{"compound": "MgNi2As2", "space_group": "#139", "method": "HSE06", "theoretical bandgap [eV]": 0.0}
{"compound": "Mg3Zn12AlOF31", "space_group": "#1", "method": "r²SCAN+rVV10", "theoretical bandgap [eV]": 3.4}
{"compound": "Cs2RbTeF", "space_group": "#74", "method": "r2SCAN", "theoretical bandgap [eV]": 2.7}
{"compound": "Tl4TiO4", "space_group": "#82", "method": "HSE06", "theoretical bandgap [eV]": 2.9}
{"compound": "Zn8P2SeS3Br2", "space_group": "#81", "method": "DD-r²SCANH with spin-orbit coupling", "theoretical bandgap [eV]": 3.2}
{"compound": "LuBiO4", "space_group": "#125", "method": "r²SCAN+rVV10", "theoretical bandgap [eV]": 1.0}
{"compound": "BeZn2Si3As6", "space_group": "Fdd2", "method": "HSE06", "theoretical bandgap [eV]": 1.7}
{"compound": "quartz-type boron arsenate", "space_group": "#152", "method": "HSE06", "theoretical bandgap [eV]": 6.6}